Simulation summary

triclinic Er5Sc11O24 (erbium scandium oxide) (P-1, #2) by PBEsol, of the electrons alone, at long wavelengths => n 2.115, Δn 0.014
monoclinic Cs2SnP2 (cesium tin phosphide) (C2/c, #15) by r2SCAN+rVV10 => net magnetic moment μ 0.0 μ_B/atom
rhombohedral LiSr3SbO6 (R-3c, #167) by DFT (r2SCAN) => net magnetic moment μ 0.0 μ_B/atom
PbNb6Se8 (P-3) by r2SCAN+rVV10 => formation energy from the elements -1.0 eV per atom
Ba2AlSbO6 (Fm-3m) by r2SCAN, averaged at 300 K => ⟨m_h*⟩ 1.81 m₀
tetragonal Y-Pd-Be compound YPd2Be2 (I4/mmm, #139) by DFT (r2SCAN) => cell volume per atom 15 Å³ per atom
monoclinic KAcZr2O6 (potassium actinium zirconium oxide) (Cm, #8) by DFT (PBEsol) => theoretical direct band gap 3.64 eV
L12 yttrium trialuminide by r2SCAN, for the best-conducting or the mean polarisation => lowest plasmon excitation energy (polarization-averaged or polarized along the best-conducting direction) 14.94 eV
trigonal thulium oxysulfide (Tm2O2S) (P-3m1, #164) by strained cells' stresses (PBEsol) => longitudinal modulus used as AMSET input 240 GPa
Ba2CaH2Te2 (I4/mmm) by DFT (r2SCAN) => cell volume per atom 30 Å³ per atom
NaBe2P2 (P-3m1) by DFT (r2SCAN) => formation energy from the elements -0.4 eV per atom
cubic ZrTi3C4 (zirconium titanium carbide) (Pm-3m, #221) by DFT (r2SCAN) => absorption length at 30.4 nm (TDDFT) 9.3 nm, absorption length at 58.4 nm (TDDFT) 6.9 nm, reflectance at a wavelength of 30.4 nm from time-dependent density functional theory 1.84 %, reflectance at a wavelength of 58.4 nm from time-dependent density functional theory 26.6 %
cubic CsY(SO3)2 (Pa-3, #205) by r2SCAN, of the electrons alone, at long wavelengths => n 1.741, Δn 0.000
monoclinic Ni3MnO4 (nickel manganese oxide) (C2/m, #12) by r2SCAN+U => net magnetic moment μ 0.0 μ_B/atom
trigonal Sc2NH2 (P-3m1, #164) by DFT (r2SCAN) => phonon contribution to the resistivity at T = 300 K along the best-conducting axis 23.26 micro-ohm cm, electrical resistivity anisotropy ratio (max/min) 1.16, phonon-limited resistivity at 77 K from the Ziman formula (r2SCAN) 1.39 micro-ohm cm, r2SCAN relative temperature coefficient of the electron-phonon resistivity, d(ln ρ)/dT, at 300 K 0.468 % per K, τ_Drude (300 K, r2SCAN) 12.6 fs, plasma energy ħω_p (r2SCAN) 3.90 eV
trigonal Ag4Te5Se3 (P-3m1, #164) by r2SCAN+rVV10 => formation energy from the elements 0.0 eV per atom
cubic Sc-Pt-Cd compound Sc2PtCd (Fm-3m, #225) by DFT (r2SCAN) => volumetric mass density 8.53 g/cm^3, decomposition energy ΔE_d (compound minus competing phases) 61 meV/atom, cohesive energy per atom 4.49 eV per atom, DOS(E_F) 0.55 per eV per atom
rhombohedral niobium diboride (NbB2) (R-3m, #166) by r2SCAN, at 300 K with vibrations => r2SCAN volume at 300 K including vibrational effects 9.76 Å³ per atom
trigonal HfZrS (hafnium zirconium sulfide) (P-3m1, #164) by DFT (r2SCAN) => volumetric mass density 8.52 g/cm^3, decomposition energy ΔE_d (compound minus competing phases) 139 meV/atom, cohesive energy per atom 6.10 eV per atom, DOS(E_F) 0.82 per eV per atom
CaPd2Ge2 (I4/mmm) by DFT (r2SCAN) => average 700–1350 nm optical absorption per particle volume for a small spherical nanoparticle in water 6.9 μm² per μm³, average 400–700 nm optical absorption per particle volume for a small spherical nanoparticle in water 28.5 μm² per μm³
NaBa2IO6 (Fm-3m) by DFT (r2SCAN) (remark: with a line 90% as strong at 411 cm⁻¹) => position of the strongest IR band 674 1/cm
cubic Cs2MgSnBr6 (cesium magnesium tin bromide) (Fm-3m, #225) by DFT (r2SCAN) => formation energy from the elements -1.6 eV per atom
orthorhombic CsNaP2 (cesium sodium phosphide) (P212121, #19) by r2SCAN+rVV10 => formation energy from the elements -0.5 eV per atom
trigonal B3AsSe6 (P31m, #157) by DFT (r2SCAN) => volumetric mass density 4.47 g/cm^3, decomposition energy ΔE_d (compound minus competing phases) 141 meV/atom, cohesive energy per atom 3.71 eV per atom